Calculated properties

According to r2SCAN meta-GGA, interstitial H in loosely packed, low-density amorphous InGaZnO4 (5.24 g/cm³) (charge -1, as a hydroxyl whose O is bonded to In at 2.18 Å, In at 2.38 Å, In at 2.42 Å, with the next O 2.25 Å from H) (remark: a learned potential made the glass; this method's wavenumbers just missed their lab check) has a harmonic O-H stretch wavenumber of 3673 cm-1, a O-H bond length of 0.969 Å and a Bader charge of H of 0.57 e.